* rhombohedral Li₂AgBiBr₆ (R3, No. 146): GGA-PBEsol elastic modulus C13 19.02 GPa, elastic modulus C33 37.91 GPa, elastic modulus C44 8.41 GPa, Poisson's ratio ν_H in the Hill approximation 0.349, longitudinal sound speed in the polycrystalline material 2.709 km s⁻¹, polycrystalline transverse sound velocity 1.305 km s⁻¹
* TiSiC2 (P-4m2), -1.5% uniaxial strain along [110], other dimensions held: HSE calculated minimum direct band gap 1.596 eV
* trigonal Mn₆N (P3̄1m, No. 162), (0001) in-plane biaxial strain of +1.6%: TM density of states N(E) averaged over approximately E_F ± 0.2 eV 1.110 states/eV per atom, E(ε) − E(0) 7.250 meV atom⁻¹, mean in-plane stress (negative in compression) 7.992 GPa
* trigonal Hf₂Ta₃VC₆ (P3m1, No. 156): AM05 (remark: doubtful: it includes the strain energy of another functional's geometry) formation energy per atom -0.73 eV per atom
* rhombohedral TeS₂ (R3̄m, No. 166), (0001) in-plane biaxial strain of -1%: r2SCAN+D3(BJ) lowest optical phonon frequency at Γ (imaginary shown as negative) 54.20 cm^-1
* InGaB3P5 (Cm): MACE-MPA-0 (machine-learned potential) B_0 94 GPa
* trigonal LaSc₂Al₃N₆ (P3m1, No. 156), using the YSc₂Al₃N₆ cell parameters: LDA density of states N(E) averaged over approximately E_F ± 0.4 eV 0.194 states/eV per atom
* monoclinic Ag₃As₁₁ (Cm, No. 8): HSEsol calculated bandgap energy 0.79 eV
* Ca2MgPAs (Cmc21), +2.4% biaxial strain in the (010) plane: WC E(ε) − E(0) 8.224 meV atom⁻¹, mean in-plane stress (negative in compression) 2.203 GPa
* monoclinic AgGa₂S₃I (Cm, No. 8): r²SCAN (remark: doubtful) hole effective mass (harmonic mean over directions) 1.127 m0
* monoclinic Y₂TeSeF₂ (C2/m, No. 12), (010) in-plane biaxial strain of +0.5%: DD-RSH-CAM calculated minimum direct band gap 1.994 eV
* 6H-SiC (P6₃mc, No. 186), (112̄0) in-plane biaxial strain of +2%: r²SCAN ε(0) 10.1 [measured: unstrained SiC (6H, P63mc): static permittivity 10 (300 K)]
* NaBrF2 (P63/mmc), at 8 GPa: HLE16 calculated minimum direct band gap 1.962 eV
* Cs2K2Mg4Sb3As (I4mm): PET-OMat-S+D3(BJ) (machine-learned potential) B_0 22 GPa
* tetragonal PtAu₂Al (I4̄m2, No. 119): vdW-DF-C09 (remark: without LO-TO splitting) maximum zone-center phonon frequency (no LO-TO splitting) 214 cm^-1
* HgZn5Se6 (C222): r²SCAN cell volume per atom 23.7 Å3/atom
* hexagonal CSi₃ (P6̄m2, No. 187), (0001) in-plane biaxial strain of +1.5%: PET-OMat-S (machine-learned potential) E(ε) − E(0) 2.022 meV atom⁻¹, mean in-plane stress (negative in compression) 1.786 GPa
* trigonal In₄Ga₂N₃As₃ (P3m1, No. 156): GGA-PBEsol (remark: without LO-TO splitting) maximum zone-center phonon frequency (no LO-TO splitting) 573 cm^-1
* monoclinic Ag₄C₂SO₅ (Pm, No. 6): HSEsol calculated bandgap energy 1.74 eV
* monoclinic Ba₂LaTaO₆ (C2/m, No. 12): MACE-MPA-0 (machine-learned potential) cell volume per atom 16.6 Å3/atom
* monoclinic Fr₂Cs₃HBr₄ (Cm, No. 8): PET-MAD-S 1.6 (machine-learned potential) cell volume per atom 47.2 Å3/atom
* rhombohedral ordered Ta₀.₂₅Nb₀.₇₅S₂ (R3m, No. 160): r2SCAN+D3(BJ) (remark: without LO-TO splitting) maximum zone-center phonon frequency (no LO-TO splitting) 403 cm^-1
* AgCuZnSiSe4 (I-4): LDA formation energy per atom -0.34 eV per atom
* trigonal Sn₃SSe₃Te₂ (P3m1, No. 156): rev-vdW-DF2 cell volume per atom 28.2 Å3/atom
* orthorhombic WMoSiGe₃ (Amm2, No. 38): GGA-PBEsol formation energy per atom -0.22 eV per atom
* TaNbAs4 (P1): PBEsol+DMFT max. long-lived d moment (PM state) 0.000 Bohr magnetons, largest unscreened (instantaneous) d-shell local moment 1.710 Bohr magnetons, m*/m_band 1.030
* rhombohedral MgGePAs (R3m, No. 160): HSE (remark: doubtful: it includes the strain energy of another functional's geometry) formation energy per atom -0.28 eV per atom
* rhombohedral Y₂Sc₂AlN₅ (R3m, No. 160): GGA-PBEsol lowest optical phonon frequency at Γ (imaginary shown as negative) 103.4 cm^-1
* rhombohedral Cu₃Ni (R3̄m, No. 166): r²SCAN formation energy per atom 0.07 eV per atom
* tetragonal SrNiSi (P4/nmm, No. 129), (001) in-plane biaxial strain of +1%, no out-of-plane cell relaxation: HSE lowest optical phonon frequency at Γ (imaginary shown as negative) 70.69 cm^-1
* SrPtF (R-3m): GGA-PBEsol polycrystalline shear modulus in the Voigt-Reuss-Hill approximation 31.96 GPa, Hill Young's modulus E_H 85.29 GPa, elastic modulus C11 162.9 GPa, elastic modulus C12 99.21 GPa, elastic modulus C13 38.33 GPa, elastic modulus C33 122.5 GPa
* Sr2Ga2Si2PN5 (P1), on the lattice of Sr2Al2Si2PN5: HSE calculated minimum direct band gap 3.665 eV